{"compound": "A15 RhCr3", "system": "+4.5% shear strain between [110] and [001]", "method": "SevenNet-0 (machine-learned potential)", "strain energy [meV atom⁻¹]": 1.106, "shearing stress [GPa]": 0.646}
{"compound": "AlAu4Ag4", "space_group": "Cm", "system": "-2% biaxial strain in the (001) plane", "method": "EAM (force field)", "strain energy [meV atom⁻¹]": 4.283, "⟨σ∥⟩ (tension positive) [GPa]": -2.147}